DFT results

r2SCAN on HSE06 geometries predicts that In on Ga's site next to a vacancy of Ga in beta-Ga2O3 (C2/m) (charge -1, spin 1, on the Ga site with 4 O at a mean 1.84 Å and the Ga site with 6 O at a mean 2.00 Å, about Cs symmetry, nucleus: Ga with 6 O at 1.91 to 2.09 Å, 1.98 Å from the atom with the most spin, mean of 2 alike) (remark: the isotropic part lacks core polarization; in a test radical the isotropic part was over 25% off the all-electron value) has an A_iso(⁶⁹Ga) of -44.9 MHz and a ⁶⁹Ga anisotropic hyperfine parameter b (A∥ = a + 2b) of -0.25 MHz. HSE predicts that a Sc substitutional on Ga paired with a Mn substitutional on Ga in wurtzite gallium mononitride (charge -1, spin 5/2, about Cs symmetry, nucleus: Ga with 4 N at 1.90 to 1.97 Å, 3.18 Å from the atom with the most spin, mean of 2 alike) (remark: the isotropic part lacks core polarization) has an A_iso(⁶⁹Ga) of 7.44 MHz and a ⁶⁹Ga anisotropic hyperfine parameter b (A∥ = a + 2b) of 0.60 MHz. DD-PBE0 on HSE06 geometries gives an interstitial Cr atom paired with Ga on a lattice site in diamond cubic elemental silicon (charge +1, spin 2, about Cs symmetry, nucleus: Ga with 4 Si at 2.33 to 2.54 Å and 1 Cr at 2.46 Å, part of the defect, 2.46 Å from the atom with the most spin) (remark: the isotropic part lacks core polarization) an A_iso(⁶⁹Ga) of -16.6 MHz and a ⁶⁹Ga anisotropic hyperfine parameter b (A∥ = a + 2b) of -5.60 MHz. PBEsol on HSE06 geometries gives a Ta substitutional on Hf paired with a Ga substitutional on Hf in HfZrO4 (hafnium zirconate) (Pc) (polar orthorhombic phase, Hf and Zr in alternate (001) planes, charge +1, spin 1/2, about C1 symmetry, nucleus: Ga with 6 O at 1.97 to 2.05 Å, part of the defect, 2.02 Å from the atom with the most spin) (remark: a lower, rearranged state exists; the isotropic part lacks core polarization) an A_iso(⁶⁹Ga) of -75.7 MHz and a ⁶⁹Ga anisotropic hyperfine parameter b (A∥ = a + 2b) of 0.61 MHz.